elementary step CH₃CH(CH₃)O* → CH₃CH(CH₂)O* + H* at the Si/Ti-terminated (0001) surface of Ti₅Si₃
functional: harmonic transition-state theory on rev-vdW-DF2
remark: this method missed its lab check on barriers; the program warned about an electronic state; further bonds break past the saddle
log10 of the forward rate constant in s⁻¹ at 200 °C: 3.1
log10 of the forward rate constant in s⁻¹ at 300 °C: 4.7
log10 of the forward rate constant in s⁻¹ at 400 °C: 5.8
log10 of the site-normalized backward rate constant in s⁻¹ at unit coverages, 300 °C: -0.9

reaction N2H4* → 2 NH2* on Ru(0001) precovered with 1.9 chd per nm², 1.59 nm² cell, chd: 1,3-cyclohexadiene
functional: harmonic transition-state theory on r2SCAN+rVV10//rev-vdW-DF2
remark: the same calculation in rev-vdW-DF2 missed its lab check on clean surfaces' barriers
log10 of the forward rate constant in s⁻¹ at 200 °C: 10.2
log10 of the forward rate constant in s⁻¹ at 300 °C: 10.7
log10 of the forward rate constant in s⁻¹ at 400 °C: 11.1
log10 of the site-normalized backward rate constant in s⁻¹ at unit coverages, 300 °C: -7.8